DFT results

crystal  space group  case  functional  remark  result
amorphous In-Ga-Zn-O (In:Ga:Zn = 4:1:1)  -  O atom (bonded to 4 In; 3.44 Å from the defect) at an O vacancy (charge +2; the missing O was bonded to 3 In and 1 Zn; nearest metals In at 2.4 Å, In at 2.6 Å, Zn at 2.6 Å, In at 2.7 Å and In at 3.3 Å)  LAK on r2SCAN geometries  such values missed their lab check; a learned potential made the glass  ¹⁷O NMR quadrupolar coupling parameter C_Q 3.11 MHz
XeF2 adsorbed on W(110), with half a layer of O in threefold hollows (2×1)  -  coverage 0.88 per nm², reacted: split into Xe (unbound) and 2 × F (on W), 2 Xe-F bonds opened  rev-vdW-DF2  not checked against measurements  E_ads for reactive adsorption from the gas phase (negative if exothermic) -6.16 eV
a single Cu adatom on one layer of pseudomorphic Mo on Ru(0001)  -  -  PBEsol  not checked against measurements; the added element's arrangement is assumed  activation energy for adatom hopping along the easiest direction 0.090 eV
4H-SiC  P63mc  Pt on Si's site, on the hexagonal site of Si, net spin 2 μB at charge 0 and 3 μB at charge -1  r2SCAN  the spin is unsure; such barriers missed their lab check, and real ones can be far lower  classical barrier for electron capture at charge state 0 (configuration-coordinate diagram) 0.71 eV; activation barrier for capture of an electron at charge 0, Marcus model 0.84 eV; Marcus activation energy for hole capture by the defect in charge state -1 1.16 eV
gaseous Sn(allyl)Cl3  -  name: (allyl)trichlorotin  ωB97M-V without VV10//ωB97X-D3(BJ)  not checked against measurements  mean static electronic polarizability ⟨α⟩ 17.6 Å³
hydrolysis of the Ga–P bond in the GaP cluster model Ga(OH)2(H2O)-PH2 by H2O in aqueous solution  -  1 further explicit water, in pure water, hydrolysis  B3LYP-D4/C-PCM  this method missed its lab check; the metal has fewer neighbors than in many solids, so may react far more easily than its film; the metal may hold too few waters; ωB97M-V's barriers on metals are below measured ones  increase in Gibbs energy at 25 °C across the pair of points setting the barrier in ωB97M-V 57.7 kJ mol⁻¹
rupture of the boron–oxygen bond of B(OH)2–OSi(OH)3, a molecular model of borosilicate glass, through H3O⁺-mediated acid hydrolysis in water  -  1 further explicit water, etchant at 1 mol/L, associative path  ωB97M-V/SMD//B3LYP-D4  this method missed its lab check; with so few waters the separated reactants lie too high, so the etchant seems too reactive  electronic energy of the product complex relative to the isolated reactants -27.0 kJ mol⁻¹
a-Ga-Zn-O (cation ratio Ga:Zn = 1:1)  -  Zn atom (bonded to 5 O; 3.43 Å from the defect) at interstitial H (charge -1; as a hydroxyl; nearest metals Ga at 2.2 Å, Ga at 2.4 Å, Zn at 2.4 Å, Zn at 2.6 Å and Zn at 2.7 Å)  LAK on r2SCAN geometries  such values missed their lab check; a learned potential made the glass; metals trap two of the electrons, and in HSE06 such forms are almost never as stable as charge +1; includes a lasting rearrangement of the glass  ⁶⁷Zn NMR quadrupolar coupling parameter C_Q 12.1 MHz
β-Ga2O3  C2/m  Te on O's site, on the O site with 4 Ga neighbours at a mean 2.01 Å, net spin 0 μB at charge +6 and 1 μB at charge +5, in a metastable form at charge +5  DD-r2SCAN  it has rearranged away from the named sites; the same atoms are lower as another defect; one charge is never the lowest (negative U); an unsure charge correction; one vibration describes it poorly; the host also self-traps holes; such barriers missed their lab check, and real ones can be far lower  classical barrier for hole capture at charge state +5 (configuration-coordinate diagram) 0.10 eV
iodine–iridium neutral-atom pair in isolation  -  lowest electronic state found, relative to the separated-atom limit  scalar-relativistic ωB97M-V  not checked against measurements  E_int at R = 0.4 Å 8705.6 eV; E_int at R = 0.45 Å 6054.0 eV; E_int at R = 0.5 Å 4361.8 eV; E_int at R = 0.6 Å 2431.7 eV; E_int at R = 0.7 Å 1403.6 eV; E_int at R = 0.8 Å 833.3 eV
aqueous oxidation of the Si-C bond of Si(OH)3-CH2SiH3 (a cluster model of SiC or SiCO) by H2O2  -  reactants plus 3 explicit H2O, etchant conc. 1 M, multistep oxidative route  PBE0-D3(BJ)/SMD//B3LYP-D4  this method missed its lab check  ΔG_RC relative to isolated reactants (T = 25 °C) 12.1 kJ mol⁻¹; Gibbs free energy change for forming the intermediate adduct from the separated reactants at 25 °C 96.2 kJ mol⁻¹; Gibbs energy of the second transition state relative to the separated reactants (C-O forms, Si-C breaks, O-O breaks and H transfer, 25 °C) 150.7 kJ/mol; relative free energy of the product complex (PC) at 25 °C, with the sum of the isolated reactants set to zero -295.0 kJ mol⁻¹
(0001) LaF3 surface  -  ligand transfer F* + BCl3 → Cl* + BFCl2, which hands Cl to a top La atom (originally bonded to 9 F), 1.33 nm² slab cell  HSE06-D3(BJ)//r2SCAN+rVV10  r2SCAN+rVV10 missed its lab check on barriers  reaction barrier with respect to the adsorbed reactant 0.43 eV; transition-state energy relative to the separated reactants -0.99 eV; reverse barrier from the adsorbed products 0.32 eV; maximum energy climb along the path through desorption, from any state to a later one 0.58 eV
Si(111) capped by a monolayer of F, one on each topmost Si  -  etch step (*Si)3Si• + CH3Cl(g) → (*Si)3SiCl + CH3(g) (the dangling bond taking Cl from CH3Cl), 1.15 nm² slab cell  HSE06-D3(BJ)//r2SCAN+rVV10 with a CCSD(T) cluster correction  not checked against measurements  reactant adsorption energy before reaction (negative means binding) -0.30 eV; ΔE_rxn (separated reactants → separated products) -0.47 eV; ΔE_rxn (separated reactants → adsorbed products, before desorption) -0.57 eV; desorption energy of the volatile product 0.09 eV
hydroxylated m-HfO2(-111) with terminal and bridging OH coverages of 2.3 and 2.3 nm⁻²  -  C atom (in C9H24HfN3; bonded to 2 H, N and C; one of 3 alike) of the adsorbed product of the step O-H* + Hf(NEtMe)4 → O-Hf(NEtMe)3* + HNEtMe, θ = 0.76 nm⁻²  HSE06 ΔSCF on r2SCAN+rVV10 geometries  not checked against measurements; the product may have lower forms  E_B(C 1s) − E_B(C 1s of C bonded to 2 H, N and C in gas-phase Hf(NEtMe)4) -0.44 eV
rutile titanium(IV) oxide  -  F at the O position  HSE06  -  d_min(F–Ti), q = +1 2.12 Å; displacement of F from the lattice site in charge state +1 0.03 Å; d_min(F–Ti), q = 0 2.08 Å; displacement of F from the lattice site in charge state 0 0.04 Å
O vacancy near the interface of a HfO2 and SiO2 bilayer on Si(001), HfO2 outermost  -  2.6 Å into the amorphous SiO2 from interface 3, the second interface of SiO2 with HfO2, at a site bonded to 1 Hf + 1 Si  HISS  one site in one model; the same calculation in HSE06 missed its lab check  thermodynamic charge-state transition energy (+2/0) from the top of the silicon valence band 0.54 eV
hydrogenated amorphous silicon nitride (SiN:H) with 20% H (modelled as Si44N62H26)  -  one Xe atom, at one cell's bottleneck, in a ring of 7 Si and 7 N atoms, centred 1.38 Å from the nearest atom of the undisturbed glass, closest contact Xe to H 2.28 Å  r2SCAN on r2SCAN+rVV10 geometries  not checked against measurements; the glass is a bond-switching model; bonds of the glass change  bottleneck energy of the easiest permeation path through the glass, relative to the permeant in vacuum 6.82 eV
isolated slab with 4 metal-atom layers built from bulk ferroelectric Pca21 Hf0.5Zr0.5O2 in the (011) orientation  -  polar c axis, alternating Hf/Zr planes, 1 × (F⁻ added to the positive face, O → F on the negative face) per 37 Å² surface cell  one-shot HSE06 on r2SCAN+rVV10 orbitals and geometries  not checked against measurements  surface formation energy (mean of both faces, relative to the crystal and free HF and H2O at 0 K) 0.77 J/m²; E_rel w.r.t. bulk monoclinic P21/c, HF(g) and H2O(g) at 0 K 515.4 meV per cation; energy of the uncleaved crystal above the bulk monoclinic phase (space group P21/c) 66.1 meV per cation; energy change ΔE on adding charges to the faces of the bare film by uptake of HF and loss of H2O (per pair, negative when favoured) -4.105 eV; change in ionization potential relative to the bare film (from the bulk VBM, averaged over both surfaces) 1.10 eV
a Ge dangling bond (backed by three Ge) near the interface of nitrided GeO2 on Ge(001)  -  0.9 Å into the Ge from interface 2  TASK  one site in one model; the same calculation in HSE06 failed its lab check on Si and SiC  U_eff = E(q+1) + E(q−1) − 2E(q) at q = 0 0.54 eV
Hf0.5Zr0.5O2:(Y,Ta) in the polar Pca2₁ phase, on 12.5% and 12.5% of cation sites respectively  -  zero stress, single Hf12Zr12Y4Ta4O64 SQS, homogeneous polarization switching via the tetragonal phase  PBEsol  not checked against measurements  ferroelectric switching energy barrier 41.5 meV per formula unit; ΔE between final and initial polarization states, E_final − E_initial, with dopants kept on their original sites -2.9 meV per formula unit; ferroelectric polarization P_s along c, half of the total reversal 2P_s 53.2 μC/cm²
an isolated pair of neutral Mg and Cl atoms  -  lowest electronic state found, head-on collision, by centre-of-mass energy  scalar-relativistic CCSD(T)  not checked against measurements  classical turning point at 1 eV 1.645 Å; classical turning point at 3 eV 1.569 Å; classical turning point at 10 eV 1.407 Å; classical turning point at 30 eV 1.174 Å; classical turning point at 100 eV 0.847 Å; classical turning point at 300 eV 0.609 Å
Si-substituted Pca2₁ HfO2, 3.12% of cation sites  -  all stresses relaxed to zero, one SQS model Hf31SiO64, homogeneous (not domain-wall) switching with polar and spacer layers swapped  HSE06 on r2SCAN+rVV10 geometries  not checked against measurements; may be too low, as this method's own top may lie elsewhere; another path to the same state is lower  ferroelectric switching energy barrier 24.9 meV per formula unit
a-In-Zn-O (cation ratio In:Zn = 2:1)  -  O atom (bonded to 3 In and 1 Zn; 3.05 Å from the defect) at an O vacancy holding one H (charge -1; as H on metal; the missing O was bonded to 3 In and 1 Zn; nearest metals Zn at 1.8 Å, In at 1.8 Å, In at 2.2 Å, Zn at 2.9 Å and In at 3.2 Å)  HSE06 on r2SCAN geometries  such values missed their lab check; a learned potential made the glass; it may ionize in a larger cell; metals trap two of the electrons, and in HSE06 such forms are almost never as stable as charge +1; the sign means little, as η is near 1  ¹⁷O NMR quadrupolar coupling parameter C_Q 2.15 MHz
N at the Σ9 symmetric tilt grain boundary with [1-10] tilt axis and (114) habit plane in fcc Rh  -  ground-state interstitial site, Γ = 1/1.23 atoms/nm²  r2SCAN  this method missed its lab check  solute segregation energy, referenced to an interstitial site in bulk Rh (negative values favour segregation) -1.25 eV